GeS2 (Ibam), temperature: 300 K by r²SCAN+rVV10 → cubic forces at classical thermal displacements percent of harmonic 16, four phonon percent of heat carrying phonons scattering 23, tunnelling percent of conductivity 2
Cu3TaTe3Se (R3m), temperature: 600 K by r²SCAN+rVV10 → cubic forces at classical thermal displacements percent of harmonic 26, four phonon percent of heat carrying phonons scattering 13, tunnelling percent of conductivity 3
LiBeAs (P4/nmm), temperature: 300 K by r2SCAN meta-GGA → cubic forces at classical thermal displacements percent of harmonic 20, four phonon percent of heat carrying phonons scattering 10, tunnelling percent of conductivity 2
AgPdF6 (P-1), at 300 K by r2SCAN meta-GGA → cubic forces at classical thermal displacements percent of harmonic 19, four phonon percent of heat carrying phonons scattering 13, tunnelling percent of conductivity 9
AgGa3As2Se2 (P-4m2), temperature: 600 K by r2SCAN meta-GGA → cubic forces at classical thermal displacements percent of harmonic 26, four phonon percent of heat carrying phonons scattering 35, tunnelling percent of conductivity 17
Sr2CaSnSe4 (P2/m), temperature: 600 K by r²SCAN+rVV10 → cubic forces at classical thermal displacements percent of harmonic 28, four phonon percent of heat carrying phonons scattering 25, tunnelling percent of conductivity 27
Cd2UO5 (C2/c), temperature: 300 K by r2SCAN meta-GGA → cubic forces at classical thermal displacements percent of harmonic 17, four phonon percent of heat carrying phonons scattering 21, tunnelling percent of conductivity 28
wurtzite AlN (P63mc), at 600 K by r2SCAN meta-GGA → cubic forces at classical thermal displacements percent of harmonic 18, four phonon percent of heat carrying phonons scattering 5, tunnelling percent of conductivity 0.00
δ-BiB3O6, temperature: 600 K by r2SCAN meta-GGA → cubic forces at classical thermal displacements percent of harmonic 14, four phonon percent of heat carrying phonons scattering 10, tunnelling percent of conductivity 32
Cd2GeSiP4 (I-4), at 600 K by r2SCAN meta-GGA → cubic forces at classical thermal displacements percent of harmonic 24, four phonon percent of heat carrying phonons scattering 18, tunnelling percent of conductivity 2
Dy2Cu(SO4)2(TeO3)2 (P-1), temperature: 300 K by r2SCAN meta-GGA → cubic forces at classical thermal displacements percent of harmonic 13, four phonon percent of heat carrying phonons scattering 15, tunnelling percent of conductivity 12
Mg3NF3 (Pm-3m), temperature: 300 K by r2SCAN meta-GGA → cubic forces at classical thermal displacements percent of harmonic 14, four phonon percent of heat carrying phonons scattering 16, tunnelling percent of conductivity 3
CuGeO3 (R-3), at 600 K by r2SCAN meta-GGA → cubic forces at classical thermal displacements percent of harmonic 23, four phonon percent of heat carrying phonons scattering 38, tunnelling percent of conductivity 33
LaScS3 (Pnma), at 600 K by r2SCAN meta-GGA → cubic forces at classical thermal displacements percent of harmonic 24, four phonon percent of heat carrying phonons scattering 16, tunnelling percent of conductivity 28
BaSr2O3 (P-3m1), at 300 K by r2SCAN meta-GGA → cubic forces at classical thermal displacements percent of harmonic 16, four phonon percent of heat carrying phonons scattering 10, tunnelling percent of conductivity 6
Cu3(PO4)2 (P-1), temperature: 300 K by r2SCAN meta-GGA → cubic forces at classical thermal displacements percent of harmonic 15, four phonon percent of heat carrying phonons scattering 16, tunnelling percent of conductivity 6